Simulation summary

monoclinic TiVPtSe$_6$ in #8 | HSE06+D3(BJ) (remark: doubtful: it includes the strain energy of another functional's geometry) | formation energy -0.78 eV/atom
orthorhombic calcium iridate (CaIrO$_3$) in #62 | HSE06 (remark: doubtful: it includes the strain energy of another functional's geometry) | formation energy -1.63 eV/atom
tetragonal TiTa$_2$NbC$_4$ in #119 | PBEsol | formation energy -0.77 eV/atom
monoclinic MgCd$_2$Zn$_3$Se$_6$ in #8 | r2SCAN | formation energy -0.91 eV/atom
tetragonal Na$_2$HgSnSe$_4$ in #82 | HSE06 | formation energy -0.74 eV/atom
triclinic ordered Ba$_{1.5}$Ca$_{0.5}$WO$_3$F$_4$ in #1 | LDA (remark: doubtful: it includes the strain energy of another functional's geometry) | formation energy -3.67 eV/atom
monoclinic In$_2$Al$_4$N$_3$P$_3$ in #8 | OFR2 (remark: doubtful: it includes the strain energy of another functional's geometry) | formation energy -0.41 eV/atom
monoclinic ordered BiAsSe$_2$Te$_{0.25}$S$_{0.75}$ in #6 | r2SCAN+D3(BJ) (remark: doubtful: it includes the strain energy of another functional's geometry) | formation energy -0.22 eV/atom
monoclinic ordered Mo$_{0.5}$W$_{1.5}$S$_3$ in #6 | r2SCAN | formation energy -0.66 eV/atom
orthorhombic ordered Ti$_2$Ta$_{0.5}$Nb$_{0.5}$P in #38 | r2SCAN+D3(BJ) | formation energy -0.92 eV/atom
Li2TlAsS4 in I-42m | rev-vdW-DF2 (remark: doubtful: it includes the strain energy of another functional's geometry) | formation energy -0.73 eV/atom
Cd4MgS3Te2 in Cm | PBEsol | formation energy -0.61 eV/atom